Calculated properties

Formula & Symmetry & System & Theory & Remark & Surface formation energy [J/m²] \\
\hline
CuY$_2$As$_2$(11$\bar{2}$0) slab & P6$_3$/mmc, #194 & 8.1 Å thick film & GGA-PBEsol & - & 1.5 \\
TiHf$_2$C$_2$(001) slab & C2/m, #12 & 5.9 Å thick film & r2SCAN+rVV10 & doubtful: it includes the strain energy of another functional's geometry & 2.4 \\
WTa$_{10}$(001) slab & C2/m, #12 & 6.2 Å thick film & r2SCAN+D3(BJ)-ATM & doubtful: it includes the strain energy of another functional's geometry & 3.3 \\
ZnCu$_2$PdY$_4$(11$\bar{2}$0) slab & R$\bar{3}$m, #166 & 4.9 Å thick film & r²SCAN & - & 1.1 \\
Pd$_3$Ta(001) slab & Pmmn, #59 & 14.5 Å thick film & optB88-vdW & doubtful: it includes the strain energy of another functional's geometry & 1.9 \\
Ga$_2$CuPtCa(100) slab & I$\bar{4}$m2, #119 & 4.1 Å thick film & r²SCAN & - & 1.0 \\
ScZrTaO6 & P42nm & (100) surface, 4.8 Å film & r2SCAN+D3(BJ) & - & 1.4 \\
Sn$_2$GaIn$_6$(100) slab & C2/m, #12 & 6.2 Å thick film & r²SCAN & - & 0.4 \\
CuTeSe(110) slab & P2$_1$3, #198 & 8.9 Å thick film & rev-vdW-DF2 & doubtful: it includes the strain energy of another functional's geometry & 0.5 \\
Ag5Cu4 & P31m & (10-10) surface, 16.5 Å film & GGA-PBEsol & - & 1.3 \\
In2GaAlSe6 & C2/c & (010) surface, 8.2 Å film & r2SCAN+rVV10 & - & 0.4 \\
NiHfGe(110) slab & F$\bar{4}$3m, #216 & 10.2 Å thick film & vdW-DF3-opt2 & doubtful: it includes the strain energy of another functional's geometry & 2.4 \\
Sn$_2$CuAu(11$\bar{2}$0) slab & R$\bar{3}$, #148 & 11.0 Å thick film & PET-MAD-S 1.6 (machine-learned potential) & - & 0.8 \\
Zr$_4$SiC$_2$P(11$\bar{2}$0) slab & P$\bar{6}$m2, #187 & 6.7 Å thick film & r2SCAN+SOC & doubtful: it includes the strain energy of another functional's geometry & 2.0 \\
In$_3$Ag$_2$RhLa$_3$(10$\bar{1}$0) slab & P$\bar{6}$2m, #189 & 6.5 Å thick film & r2SCAN+SOC & doubtful: it includes the strain energy of another functional's geometry & 0.9 \\
Ni3GeSi2 & P21/m & (100) surface, 11.4 Å film & r2SCAN+rVV10 & - & 1.9 \\